First-principles data

| formula | case | method | remark | result |
|---|---|---|---|---|
| β-Si3N4(0001) surface with 6.0 NH2 groups and 6.0 NH groups per nm² | etch step (*N)2(*NH)Si(OH) + HCl(g) → (*N)2(*NH)SiCl + H2O(g) (HCl replacing OH), 1.50 nm² cell | transition-state theory on HSE06-D3(BJ)//r²SCAN+rVV10 | r2SCAN+rVV10 missed its lab check on barriers; a higher saddle may lie on the way; a proton is already shared or passed in the adsorbed state | log10 of the forward rate constant (s⁻¹) at 25 °C, starting from the adsorbed reactant -28.2; log10 of the forward rate constant (s⁻¹) at 250 °C, starting from the adsorbed reactant -10.3; log10 of the forward rate constant (s⁻¹) at 600 °C, starting from the adsorbed reactant -0.8 |
| bare silicon (100) surface with p(2×2) buckled dimers | reaction SiH(NMe2)3 → SiH(NMe2)2* + NMe2* (dissociative adsorption), 1.18 nm² cell | transition-state theory on r²SCAN+rVV10 | this method missed its lab check on barriers | log_10 k(100 °C) for barrier crossing by the adsorbed reactant (k in s⁻¹) 6.3; log_10 k(200 °C) for barrier crossing by the adsorbed reactant (k in s⁻¹) 7.7; log_10 k(300 °C) for barrier crossing by the adsorbed reactant (k in s⁻¹) 8.7; log_10 k(400 °C) for barrier crossing by the adsorbed reactant (k in s⁻¹) 9.3 |